Computed values

formula & space group & system & functional & result \\
\hline
AlAgTi & P3m1, #156 & at the lattice parameters of TiCuAl & MACE-MPA-0 (machine-learned potential) & c44 54.09 GPa; Voigt-Reuss-Hill Poisson ratio ν_VRH 0.411; polycrystalline longitudinal sound velocity 5.609 km/s; speed of sound (shear waves, polycrystal) 2.178 km/s; Θ_D (elastic) 297.7 K \\
Sn₃GeO₈ & I4̄2m, #121 & - & HSE06@PBE & calculated E_g 2.2 eV \\